2D Ga2Se3 monolayer of the α-In2Se3 structure type, at -1% biaxial strain, uniform polarization reversal at fixed lattice, starting with the fourfold metal below and sixfold above, s is the path length over all atoms by r²SCAN+rVV10 (remark: not checked against measurements) → energy relative to the start at s = 0.32 Å 6.1 meV per 5-atom cell, energy relative to the start at s = 0.66 Å 21.7 meV per 5-atom cell, energy relative to the start at s = 0.99 Å 40.7 meV per 5-atom cell, energy relative to the start at s = 1.25 Å 50.8 meV per 5-atom cell, energy relative to the start at s = 1.63 Å 55.5 meV per 5-atom cell, energy relative to the start at s = 1.95 Å 54.6 meV per 5-atom cell